- ordered TiIn0.8Al0.2 (space group #123): r2SCAN mean atomic volume 19 A^3/atom